With r2SCAN meta-GGA, we obtain for Na2ThGe2O7 in C2/c, monoclinic a magnetic moment of 0.00 μB/atom. Calculations on Ba2FeInO5 in Imma with r²SCAN+U yield a magnetic moment of 0.00 μB/atom. Calculations on SnGeSe2 in Pmc2_1, orthorhombic with DFT (PBE) yield a magnetic moment of 0.00 μB/atom. With r²SCAN+rVV10, we obtain for Fe4Co2SiP in P-4m2, tetragonal a magnetic moment of 1.38 μB/atom. Calculations on LiCu2Ga in P6_3/mmc, hexagonal with r2SCAN meta-GGA yield a magnetic moment of 0.00 μB/atom. Calculations on CuIn2AsSe2 in I-4m2 with r²SCAN+rVV10 yield a magnetic moment of 0.00 μB/atom. Calculations on SOCl3 in P1 with r²SCAN+D4 yield a magnetic moment of 0.00 μB/atom. With r²SCAN+rVV10, we obtain for Cs2TlFeCl6 in Fm-3m, cubic a magnetic moment of 0.00 μB/atom.